gaseous Ir(EtCp)(CO), name: carbonyl(ethylcyclopentadienyl)iridium by G0W0@ωB97X-D3(BJ)//ωB97X-D3(BJ) (remark: not checked against measurements; a ground state's spin is unsure) => electron binding energy of occupied level 25, numbered downward from the highest with degenerate levels taken together 20.7 eV, electron binding energy of occupied level 26, numbered downward from the highest with degenerate levels taken together 22.9 eV, electron binding energy of occupied level 27, numbered downward from the highest with degenerate levels taken together 25.0 eV, electron binding energy of occupied level 28, numbered downward from the highest with degenerate levels taken together 27.6 eV, electron binding energy of occupied level 29, numbered downward from the highest with degenerate levels taken together 33.7 eV
upward diffusion of subsurface nitrogen at the Si/Ti-terminated (0001) facet of Ti₅Si₃, the most weakly bound atom of an adsorbed layer of 10.4 N atoms/nm² (5 per cell), with the others left on the surface, from its most stable site 2.15 to 4.3 Å deep to that up to 2.15 Å deep by r2SCAN+rVV10 on rescaled rev-vdW-DF2 geometries (remark: not checked against measurements; the slab may have a lower magnetic state; metastable, as a structure with one of the layer's atoms under the surface lies lower; not the effective barrier, as the route passes a lower minimum that would trap the atom) => E_TS − E_IS without zero-point energy 2.47 eV
SiO₂/relaxed Si₀.₇₅Ge₀.₂₅(001), O atom (bonded to 2 Si at 1.59 to 1.66 Å with an angle of 132°; 3.4 Å from the defect's centre; 1.3 Å into the amorphous SiO2 from the interface) at a Ge dangling bond (backed by three Si) (charge -1; 0.4 Å into the Si0.75Ge0.25 from the interface) in a stack by HSE06 (remark: one small model of the interface; the alloy is an ordered stand-in) => ground-state IAO charge of O -0.92 e
F-43m BAs with [Mg_B] = 1.1×10²¹ cm⁻³ (3.12% of B sites), periodic array of neutral dopants, at the undoped r2SCAN lattice, no spin-orbit coupling by r2SCAN (remark: not checked against measurements) => calculated energy gap of the pure host crystal 1.364 eV
reaction cyclo[CH2CHCHCHCHCH]* → C6H6* + H* on Mo/Si-terminated tetragonal MoSi2(110) by RPBE//rev-vdW-DF2 (remark: not checked against measurements) => ΔE_r (each adsorbed species calculated separately) -0.22 eV
hexagonal lanthanum oxide, O self-interstitial complexed with an O self-interstitial, charge -2, on the O site with 6 La at 2.73 Å by r2SCAN (remark: such values missed their lab check, which had only other elements) => La 3d initial-state CLS (binding-energy scale, perfect-crystal reference) of one atom at a distance of 4.2 Å from the defect centre -0.41 eV, La 3d initial-state CLS (binding-energy scale, perfect-crystal reference) of one atom at a distance of 4.3 Å from the defect centre -0.22 eV, La 3d initial-state CLS (binding-energy scale, perfect-crystal reference) of one atom at a distance of 4.7 Å from the defect centre -0.40 eV, La 3d initial-state CLS (binding-energy scale, perfect-crystal reference) of one atom at a distance of 4.9 Å from the defect centre -0.13 eV, La 3d initial-state CLS (binding-energy scale, perfect-crystal reference) of one atom at a distance of 6.1 Å from the defect centre -0.41 eV, La 3d initial-state CLS (binding-energy scale, perfect-crystal reference) of one atom at a distance of 6.9 Å from the defect centre -0.37 eV
initially clean In₀.₅Ga₀.₅As(110) after adsorption of 12.3 Cl atoms per nm², removal of one surface atom as InCl(g), 1.46 nm² cell by HSE06//r2SCAN+rVV10 (remark: not checked against measurements; a rebuilt layer, which a real surface needn't reach; an upper bound; the alloy is an ordered stand-in) => ΔE_rem (minimum over sites found, any ligands supplied by the surface) 1.49 eV
2H-molybdenum disulfide, F replacing S, net spin 0 μB at charge +1 and 1 μB at charge 0 by HISS (remark: the carrier changes its orbital on the way; such barriers missed their lab check, and real ones can be far lower) => ΔE_b for e⁻ capture (Marcus), initial charge state +1 0.17 eV, classical barrier for hole capture at charge state 0 (configuration-coordinate diagram) 0.00 eV, Marcus barrier for hole capture in charge state 0 0.01 eV
interstitial Cl in amorphous Ga2O3 by r2SCAN (remark: a learned potential made the glass; not checked against measurements; a lower hop is often missed; one hop doesn't show how mobile it is) => std. dev. over sites of the minimum single-hop Cl migration energy, charge state -1 0.57 eV
adsorbate-free InP(110), band of the antisymmetric C-H stretch of CH3 bonded to Si (6 modes per cell) at the reacting site after the step SiMe3(NMe2) → SiMe3* + NMe2*, 1.5 nm² cell by rev-vdW-DF2 (remark: the product may have lower forms) => average length of the stretching bonds 1.103 Å
gaseous MnCp(CO)(OH2), name: aqua(carbonyl)(cyclopentadienyl)manganese by ωB97M-V//ωB97X-D3(BJ) (remark: not checked against measurements; spin-contaminated) => vertical electron detachment energy of the weakly bound anionic fragment complex 1.29 eV
fluorine-on-oxygen substitutional defect in amorphous indium-gallium-zinc oxide (In:Ga:Zn molar ratio of 1:1:2), at an O site originally bonded to Zn at 1.97 Å, In at 2.12 Å, In at 2.17 Å, In at 2.30 Å by HISS (remark: a learned potential made the glass; not checked against measurements; one site in one model; one of its charges may have a lower form; includes a lasting rearrangement of the glass) => E_CBM - E(+/-) 0.10 eV
the gas-phase dissociative ionization e⁻ + Y(vinyl)3 → Y(vinyl)2⁺ + C2H3 + 2 e⁻ by CCSD(T)//ωB97X-D3(BJ) (remark: not checked against measurements) => thermodynamic threshold energy at 0 K 8.92 eV
Ti diffusion along the coincidence interface of Cu(111) with Ta-terminated WC-type TaN(0001), matched at 4:3 surface cells, rotated by 30°, TaN strained by -0.6% and -0.6% by r2SCAN (remark: this method missed its lab check; an idealized interface) => segregation energy relative to the most stable site in bulk Cu (negative = favourable) -0.35 eV
zinc-blende boron nitride, C replacing B complexed with C replacing N, charge +1, spin 1/2, about Cs symmetry, nucleus: N with 4 B at 1.55 to 1.59 Å, 2.52 Å from the atom with the most spin, mean of 2 alike by HSE06 => local p-channel spin population (PAW-sphere projection) 0.045 electrons
adsorbed SiH₃Cl on Si-terminated TaSi₂(10-12) carrying 7.9 pre-adsorbed Br per nm², 1.53 nm² cell by rev-vdW-DF2 (remark: the surface itself rearranges; an adsorbed state may be short-lived; the layer has a lower arrangement that the search missed; may include a further rebuilding of the surface) => Bader charge on the adsorbate (net) 0.00 e, change in surface work function after adsorption -0.17 eV, harmonic ν_max of the adsorbate 2201 cm-1